DFT results

Q: What does DFT-PBEsol give for the band of the symmetric N-H stretch of weakly hydrogen-bonded NH2 bonded to Si (5 modes per cell) at the reacting site before the step N-H* + Hf(NEtMe)4 → N-Hf(NEtMe)3* + HNEtMe on β-Si3N4(0001) covered with NH2 (6.0 nm⁻²) and NH (6.0 nm⁻²) (simulation cell of 1.5 nm²) (remark: not checked against measurements)?
A: The IR intensity per cell with the field normal to the surface is 10 km/mol.

Task: estimate the rev-vdW-DF2 result for the band of the bend of SiH bonded to two Cl and Si (the higher in wavenumber of 2 such; one mode per cell) at the reacting site after the step SiHCl3(g) → SiHCl2* + Cl* (at two bonded surface atoms (bare Si and bare Si)) on H-terminated Si(110) (apart from the reaction site) (simulation cell of 1.3 nm²) (remark: not checked against measurements; the product may have lower forms).
Answer: IR intensity per cell with the field normal to the surface 2.0 km/mol